Formula; System; Theory; Remark; Result
clean (1̄11) surface of monoclinic ZrO₂; ordered monolayer of the sulfonic acid C4H10O3S (R-SO3H → RSO3* + H*, R = butyl, H* on a surface anion), coverage 2.25 molecules nm⁻², 1 per surface cell; r2SCAN+rVV10 on rev-vdW-DF2 geometries; "this kind of calculation missed its lab check; such changes were mostly too negative"; change in work function on coating (the step in the vacuum level, with no band bending) -1.25 eV
clean Mo(110) single-crystal surface; ordered monolayer of C6H6O (R-OH → RO* + ½ H2, R = phenyl), coverage 3.58 molecules nm⁻², 1 per surface cell; r2SCAN+rVV10 on rev-vdW-DF2 geometries; "this kind of calculation missed its lab check; such changes were mostly too negative; a ring has leant over, and binds through its carbons"; change in work function on coating -1.25 eV
clean W(110) single-crystal surface; ordered monolayer of the phosphonic acid C11H23O3P (R-PO(OH)2 → RPO3H* + ½ H2, R = undec-10-enyl), coverage 3.54 molecules nm⁻², 1 per surface cell; BEEF-vdW on rev-vdW-DF2 geometries; "this kind of calculation missed its lab check; such changes were mostly too negative"; change in work function on coating -1.92 eV
clean wz-ZnO(101̄0) surface; ordered monolayer of the carboxylic acid C11H5F17O2 (R-COOH → RCOO* + H*, R = 1H,1H,2H,2H-perfluorodecyl, H* on a surface anion), coverage 2.98 molecules nm⁻², 1 per surface cell; optB88-vdW on rev-vdW-DF2 geometries; "this kind of calculation missed its lab check; such changes were mostly too negative"; change in work function on coating (the step in the vacuum level, with no band bending) 0.43 eV
α-quartz SiO₂(0001) surface with a geminal silanol density of 9.7 nm⁻²; ordered monolayer of the aminosilane C11H19NSi (O-H* + R-SiMe2(NMe2) → O-SiMe2R* + HNMe2, R = benzyl), coverage 3.25 molecules nm⁻², 2 per surface cell; r2SCAN+rVV10 on rev-vdW-DF2 geometries; "this kind of calculation missed its lab check; such changes were mostly too negative"; change in work function on coating (the step in the vacuum level, with no band bending) -1.08 eV
bare hex-La₂O₃(0001); ordered monolayer of the alcohol C10H5F17O (R-OH → RO* + H*, R = 1H,1H,2H,2H-perfluorodecyl, H* on a surface anion), coverage 2.99 molecules nm⁻², 2 per surface cell; optB88-vdW on rev-vdW-DF2 geometries; "this kind of calculation missed its lab check; such changes were mostly too negative; includes a rearrangement of the surface"; change in work function on coating (the step in the vacuum level, with no band bending) -0.47 eV
clean Re(0001) single-crystal surface; ordered monolayer of the carboxylic acid C11H5F17O2 (R-COOH → RCOO* + ½ H2, R = 1H,1H,2H,2H-perfluorodecyl), coverage 3.81 molecules nm⁻², 1 per surface cell; r2SCAN+rVV10 on rev-vdW-DF2 geometries; "this kind of calculation missed its lab check; such changes were mostly too negative"; change in work function on coating 0.20 eV
bare θ-TaN(0001), ending in Ta; ordered monolayer of the carboxylic acid C11H5F17O2 (R-COOH → RCOO* + ½ H2, R = 1H,1H,2H,2H-perfluorodecyl), 2.69 molecules per nm², 1 per cell; optB88-vdW on rev-vdW-DF2 geometries; "this kind of calculation missed its lab check; such changes were mostly too negative; noisy by about 0.05 eV; a carboxylate has bent over, and binds through its carbon too"; change in work function on coating -1.00 eV